DFT results

tetragonal Ta7Pt (space group #139) / GGA-PBEsol / formation energy: -0.20 eV/atom
Ga3AlSbAs3 (space group Pm) / LDA (remark: doubtful: it includes the strain energy of another functional's geometry) / formation energy: -0.27 eV/atom
rhombohedral Sr4As2HBr (space group #166) / rev-vdW-DF2 / formation energy: -1.27 eV/atom
tetragonal TaAl2 (space group #129) / r²SCAN / formation energy: 0.27 eV/atom
tetragonal Bi2ScInO (space group #123) / OFR2 / formation energy: -0.72 eV/atom
monoclinic Na2TiCrSe4 (space group #10) / MACE-MPA-0 (machine-learned potential) / formation energy: -0.99 eV/atom
ScSbTe (space group P4/nmm) / SevenNet-0 (machine-learned potential) / formation energy: -0.87 eV/atom
hexagonal TiMoSe4 (space group #187) / r²SCAN (remark: doubtful: it includes the strain energy of another functional's geometry) / formation energy: -0.94 eV/atom
orthorhombic TiSnTe4 (space group #17) / LDA (remark: doubtful: it includes the strain energy of another functional's geometry) / formation energy: -0.30 eV/atom
K2PtP2 (space group Cmcm) / AM05 / formation energy: -0.51 eV/atom
monoclinic gallium sesquitelluride (space group #12) / PET-OMAD-S+D3(BJ) (machine-learned potential) / formation energy: -0.17 eV/atom [expt.: Ga2Te3 (α, F-43m): formation enthalpy -239 kJ/mol]
hexagonal Ba2Zn2SiGa (space group #187) / r2SCAN+SOC / formation energy: -0.41 eV/atom
PbCdZn6Se8 (space group P-42m) / HSE / formation energy: -0.74 eV/atom
triclinic KSeO4 (space group #2) / LDA (remark: doubtful: it includes the strain energy of another functional's geometry) / formation energy: -1.21 eV/atom
hexagonal TiPtGe (space group #186) / HSE / formation energy: -0.91 eV/atom
triclinic IBrCl2 (space group #2) / r2SCAN+D4 / formation energy: -0.38 eV/atom
YScNi4Ga2 (space group P-6m2) / GGA-PBEsol / formation energy: -0.58 eV/atom
SrCuBi (space group P-6m2) / r²SCAN / formation energy: -0.60 eV/atom
rhombohedral Al3C (space group #166) / PET-OMat-S (machine-learned potential) / formation energy: -0.02 eV/atom
tetragonal FeAlGe (space group #129) / GGA-PBEsol / formation energy: -0.30 eV/atom
monoclinic Cu2ZnIn2Se3S2 (space group #8) / LDA / formation energy: -0.55 eV/atom
Pb4S3O (space group Pm) / rVV10 / formation energy: -0.73 eV/atom
cubic Ca2PdAu (space group #225) / r²SCAN / formation energy: -0.75 eV/atom
MgHgZnSe3 (space group P3m1) / GGA-PBEsol / formation energy: -0.67 eV/atom